First-principles data

With r2SCAN+rVV10, we obtain for the Zr-Os compound Zr5Os [C2/m] a formation energy of -0.2 eV atom⁻¹.

With DFT (r2SCAN), we obtain for the sodium dysprosium titanium oxide NaDyTi2O6 [Pmc2_1] a hydrostatic piezoelectric coefficient d_h of 17.9 pC/N, a minimum principal converse piezoelectric coefficient d with the field along the polar axis of -3.3 pC/N, a largest shear piezoelectric strain constant of 56.9 pC/N and a k²_max (thickness-shear mode) of 32.9 %.

Calculations on BiSbO3 [P2_1/c] with DFT (r2SCAN) yield a formation energy of -1.4 eV atom⁻¹.

With PBEsol with the coupling to phonons, we obtain for WReB [Fmmm] a γ of 7.56 mJ/(mol K²).